DFT results

Formula  Symmetry  Case  Functional  Remark  Result
cluster of 4 Mo atoms on the bare NiAl(110) surface  -  most stable of the structures adsorbed flat  r2SCAN+rVV10  -  shortest Mo-Mo internuclear distance in the cluster 2.34 angstrom; distance to the nearest surface Ni atom 2.42 angstrom; net atomic charge summed over the cluster, Bader method -0.77 e; cluster net spin magnetic moment from Hirshfeld analysis 0.0 μ_B; cluster adhesion energy referenced to the unrelaxed gas-phase cluster in its supported shape (positive means bound) 9.93 eV
tetragonal (P42/nmc) HfO₂ doped with 6.25 at.% Sn (cation basis)  -  on a (111) polar-phase template at 0% epitaxial strain, in its own energetically favored orientation, one Hf₃₀Sn₂O₆₄ quasirandom configuration  DFT (LDA)  not checked against measurements  ε∞ (mean) 5.17
orthorhombic Ni₃Sb  -  a < b setting  r2SCAN + SOC + Boltzmann transport  the same calculation in r2SCAN missed its lab check  ρa(295 K), phonon-limited 9.08 μΩ·cm; electrical resistivity due to phonon scattering at 295 K, current along b 15.7 μΩ·cm; ρc(295 K), phonon-limited 11.9 μΩ·cm; average electrical resistivity over crystal directions at 295 K, phonon scattering only 11.6 μΩ·cm
gas-phase dissociation Sn(iPr)(NMe2)3⁻ → Sn(NMe2)3 + iPr⁻  -  -  ωB97M-V//ωB97X-D3(BJ)  not checked against measurements  E_diss at 0 K 2.72 eV
hydroxylated m-ZrO₂(1̄11) with 4.5 bridging OH/nm²  -  HfCl4 adsorbed on a full inhibitor layer of butylphosphonic acid (bound by BuPO3H2 + OH* → PC4H10O3* + H2O; 4.5 per nm²), less one molecule per cell,, 1.33 nm² of surface per supercell  transition-state theory on optB88-vdW//r2SCAN+rVV10  not checked against measurements; a better pose may have been missed; the reference layer relaxed to a lower form; with estimated vibrations  log10 of the molecular desorption rate constant in s⁻¹ at 150 °C 9.3; log10 of the molecular desorption rate constant in s⁻¹ at 250 °C 10.7; log10 of the molecular desorption rate constant in s⁻¹ at 350 °C 11.6
amorphous SiO₂ surface with 4.1 OH nm⁻²  -  etch step (*O)2Si(OH)2 + H2O(g) → (*O)Si(OH)3 + *OH (H2O breaking the Si-O back bond, with a neighbouring group of the surface as the proton's relay), initial first coordination shell of one Si: four O neighbors at 1.60, 1.63, 1.64, 1.64 Å, in-plane cell area 1.45 nm²  r2SCAN+rVV10  one patch of a glass that a learned potential made; one site of one small amorphous model; the surface is metastable, as it has a lower form  lower limit of the imaginary vibrational frequency at the transition state 37 cm-1
amorphous SiN:H network in which H makes up 20% of the atoms (Si₄₄N₆₂H₂₆ cell)  -  one triplet O2 molecule, in one cell's bottleneck window, ringed by 7 silicon and 7 nitrogen atoms, centered 1.27 Å from the nearest atom of the unperturbed matrix, closest approach 1.76 Å between oxygen and hydrogen  transition-state theory on r2SCAN+rVV10  not checked against measurements; the glass is a bond-switching model; the search can miss sites where the gas takes an electron or reacts; for the intact gas, which may also react with the glass; the gas is partly an ion, which semilocal DFT favours; some of the gas's spin passes to the glass; uncertain by an order of magnitude or more; a real film may be far more permeable  log_10 of the 25 °C dilute-gas permeability through that cell, expressed in mol s⁻¹ m⁻¹ Pa⁻¹ -82.9; log_10 of the 200 °C dilute-gas permeability through that cell, expressed in mol s⁻¹ m⁻¹ Pa⁻¹ -58.2; log_10 of the 400 °C dilute-gas permeability through that cell, expressed in mol s⁻¹ m⁻¹ Pa⁻¹ -45.7
IrBr₄⁻ + O dissociation channel of electron attachment to an isolated IrOBr₄ molecule  -  -  r2SCAN-D4//ωB97X-D3(BJ)  not checked against measurements  Eth (thermochemical, 0 K) -0.60 eV
monoclinic HfO2  P21/c  Ru on Hf's site, charge +2, spin 1, about C1 symmetry, nucleus: O with 1 Ru at 2.03 Å and 3 Hf at 2.22 to 2.35 Å, 2.03 Å from the atom with the most spin  DFT-HSE06  -  principal component of A(¹⁷O) with the smallest absolute value -5.29 MHz; principal component of A(¹⁷O) with the second-largest magnitude 5.76 MHz; largest-magnitude principal value of the ¹⁷O hyperfine tensor -15.2 MHz; core-polarization contribution to the ¹⁷O isotropic hyperfine coupling constant 4.81 MHz
Si(001)-(2×1) with all other surface sites capped by Cl  -  reaction GeH4(g) → GeH3* + H* (dissociative adsorption) at the two atoms of one dimer (bare Si and bare Si), slab model with a 2.36 nm² lateral cell  transition-state theory on rev-vdW-DF2//r2SCAN+rVV10  r2SCAN+rVV10 missed its lab check on barriers  log10 of the gas-surface reaction rate in s⁻¹ per free site at a reactant gas pressure of 1 Torr and 400 °C 4.3; log10 of the gas-surface reaction rate in s⁻¹ per free site at a reactant gas pressure of 1 Torr and 600 °C 4.0; log10 of the gas-surface reaction rate in s⁻¹ per free site at a reactant gas pressure of 1 Torr and 800 °C 3.9; log10 of the gas-surface reaction rate in s⁻¹ per free site at a reactant gas pressure of 1 Torr and 1000 °C 3.8; log10 of the rate constant in s⁻¹ from the adsorbed state at 400 °C 10.2; log10 of the rate constant in s⁻¹ from the adsorbed state at 600 °C 10.7
surface reaction AlClI₃_ads → AlClI₂_ads + I_ads on CoAl(110), Al/Co termination  -  -  rev-vdW-DF2  this method puts whole depositions too far uphill; an adsorbate has partly split  reaction energy E_rxn, non-interacting separate adsorbates -1.73 eV
amorphous InGaZnO₄ surface at a coverage of 6.9 OH per nm²  -  surface Ga atom (bonded to 4 O, and to Cl of the adsorbate; 1.0 Å below the adsorbate-free surface's top heavy atom) beside the adsorbed product of the step O-H* + TiCl4 → O-TiCl3* + HCl, surface coverage 0.86 nm⁻²  PBEsol ΔSCF on r2SCAN+rVV10 geometries  its lab check passed, but had no case like this; one small patch, and a learned potential made the glass; the surface is metastable, as it has a lower form; the product may have lower forms  Ga 2p3/2 core-level shift with respect to the substrate line 0.56 eV
amorphous In₂O₃  -  O atom (of those within 4 Å) whose 1s level changes most at an O vacancy (charge 0)  DFT-r2SCAN  such values missed their lab check; a learned potential made the glass; most sites may ionize in a larger cell; some sites aren't minima in HSE06; some sites include a lasting rearrangement of the glass  average magnitude of C_Q = e²qQ/h for ¹⁷O across 12 sites 3.72 MHz; lower end of the range of ¹⁷O C_Q magnitudes across 12 sites 1.33 MHz; maximum magnitude of the ¹⁷O quadrupolar coupling constant C_Q over 12 sites 5.85 MHz; variability (1 SD) in the magnitude of the ¹⁷O QCC (C_Q) across 12 sites 1.30 MHz; size of the quadrupole coupling C_Q of ¹⁷O (mean over the 5 sites where it's bonded to 3 In) 4.71 MHz; size of the quadrupole coupling C_Q of ¹⁷O (mean over the 7 sites where it's bonded to 4 In) 3.01 MHz
electron-induced dipolar dissociation of gaseous SiI₃ into I⁻ and SiI₂⁺  -  -  PBE0-D3(BJ)//ωB97X-D3(BJ)  not checked against measurements  Eth (thermochemical, 0 K) 7.37 eV
amorphous mixed oxide of indium, gallium and zinc in the atomic proportions 1:1:4  -  O atom (neighbours Ga at 1.84 Å (which has 4 O), Zn at 1.93 Å (4 O), In at 2.14 Å (5 O); H at 2.13 Å; 2.13 Å from the defect) at an O vacancy holding two H (charge +1; as two H on metals; the missing O was bonded to 2 In and 2 Zn; nearest metals Zn at 2.0 Å, In at 2.0 Å, Zn at 2.2 Å, In at 2.9 Å and Ga at 3.0 Å)  HSE06 on r2SCAN geometries  a learned potential made the glass; the structure isn't a minimum in HSE06; this form is never the stable one in HSE06  isotropic hyperfine interaction constant of the ¹⁷O nucleus -39.3 MHz; principal value of A(¹⁷O) with the smallest magnitude -18.5 MHz; principal value of A(¹⁷O) with the second-largest magnitude -18.7 MHz; largest-magnitude principal value of the ¹⁷O hyperfine tensor -80.6 MHz
gas-phase oxidative addition Ru(C2H5)Cp(CO) + CH3OH → RuH(C2H5)(CH3O)Cp(CO)  -  -  transition-state theory with Eckart tunneling on r2SCAN-D4//ωB97X-D3(BJ)  the same calculation in ωB97M-V missed its lab check on rates; may be far slower at low pressure  log10 k at 100 °C (high-pressure limit, k in cm³ molecule⁻¹ s⁻¹) -23.5; log10 k at 200 °C (high-pressure limit, k in cm³ molecule⁻¹ s⁻¹) -21.6; log10 k at 300 °C (high-pressure limit, k in cm³ molecule⁻¹ s⁻¹) -20.4; log10 k at 400 °C (high-pressure limit, k in cm³ molecule⁻¹ s⁻¹) -19.5
dipalladium silicide (Pd₂Si)  P6̄2m  random substitution of silicon by palladium, c = 5.8/100 per lattice site, or 17% relative to Si sites only  DFT-PBEsol  many defects may have changed form on relaxing  N(EF) 0.39 states/(eV atom)
a-Si₃N₄ with 4.3 NH₂/nm² and 4.3 NH/nm²  -  reaction C4H11N* → C4H8 + H2N* + H* at a full inhibitor layer of butylamine (bound by BuNH2 → C4H11N*; 1.7 per nm²), 1.16 nm² of surface per supercell  optB88-vdW//r2SCAN+rVV10  r2SCAN+rVV10 missed its lab check on layers' densities and losses; its edge-sharing tetrahedra may be unusually reactive; one patch of a glass that a learned potential made; other bonds change too; the slab has a lower form  largest local barrier along the path, from an on-path minimum 1.53 eV; E_des of the gaseous product 0.60 eV
gaseous Ni(CO)4⁺  -  doublet, cation of: tetracarbonylnickel  ωB97X-D3(BJ)  -  E_ZPE 0.818 eV
AlBr₂⁻ + Br dissociation channel of electron attachment to an isolated AlBr₃ molecule  -  -  B2GP-PLYP-D3(BJ)//ωB97X-D3(BJ)  not checked against measurements  Eth (thermochemical, 0 K) 1.74 eV
MgAl2  I41/amd  -  RPBE  not checked against measurements  ρ₀λ product along a (constant mean free path approximation) 7.37 ×10⁻¹⁶ Ω m²; ρ₀λ product along c (constant mean free path approximation) 8.17 ×10⁻¹⁶ Ω m²; direction-averaged ρ₀λ product (constant mean free path approximation) 7.62 ×10⁻¹⁶ Ω m²
reaction Mo(cyclo[CCHCHCHCH])* → Mo* + cyclo[CCHCHCHCH]* on Si-terminated tetragonal MoSi2(112)  -  -  harmonic transition-state theory on RPBE//rev-vdW-DF2  -  log10 of the forward rate constant in s⁻¹ at 200 °C -15.6; log10 of the forward rate constant in s⁻¹ at 300 °C -10.4; log10 of the forward rate constant in s⁻¹ at 400 °C -6.7; log10 kb (s⁻¹ per site, unit coverages) at 300 °C 8.2
germanium–bromine neutral-atom pair in isolation  -  lowest-lying state found, measured from the free-atom dissociation limit  scalar-relativistic Hartree-Fock  not checked against measurements  interatomic potential energy U(r) at r = 0.25 Å 11331.2 eV; interatomic potential energy U(r) at r = 0.3 Å 7346.6 eV; interatomic potential energy U(r) at r = 0.35 Å 4888.2 eV; interatomic potential energy U(r) at r = 0.4 Å 3418.8 eV; interatomic potential energy U(r) at r = 0.45 Å 2450.1 eV; interatomic potential energy U(r) at r = 0.5 Å 1782.4 eV
AlMe2(OiPr) adsorbed on bare NiSi(010), in the setting Pnma, whose b is the shortest axis  -  coverage 0.44 per nm², reacted: split into AlC4H10O (on Ni and Si) and CH3 (on Si), 1 Al-C bond opened  vdW-DF2  not checked against measurements; the thin slab distorts; counts from the monomer, though the vapour can be largely dimers; the surface is metastable, as it has a lower form; other products may be lower  reaction energy for chemisorption from the gas, with reaction at the surface (negative = exothermic) -1.97 eV